{"compound": "polar orthorhombic (Pca21) ZrO2 with Ho on 6.25% of the cation sites and compensating vacancies on 1.56% of the O sites", "system": "stress-free, one quasi-random Zr30Ho2O63 cell, lowest unconstrained path found for polarization reversal in 32 formula units", "method": "r²SCAN+rVV10", "remark": "4f levels left out", "transition-state cell volume normalised by the number of cation sites [Å^3]": 34.22, "calculated bandgap (at the transition state) [eV]": 4.13}